Simulation summary

Crystal, Case, Theory, Remark, Bulk energy of the parent phase with respect to monoclinic P21/c bulk [meV per cation]
isolated slab with 8 metal-atom layers built from bulk P42/nmc HfO₂ in the (112) orientation, "indexed with a = 3.6 Å, b = 3.6 Å, c = 5.2 Å, coverage of 1 NH₃ per 36 Å² on each surface", r²SCAN+rVV10, not checked against measurements, 127.8
"free-standing ZrO₂(111) (cubic P4̄3m parent phase, thickness of 4 cation layers)", "pristine surface, fixed symmetry", one-shot HSE06 on r²SCAN+rVV10 orbitals and geometries, not checked against measurements, 126.6
isolated slab with 4 metal-atom layers built from bulk P42/nmc Hf₀.₅Zr₀.₅O₂ in the (110) orientation, "bare surfaces, symmetry constraints applied, alternating planes of hafnium and zirconium, indices for lattice parameters 3.6, 3.6 and 5.2 Å", r²SCAN+rVV10, not checked against measurements, 94.9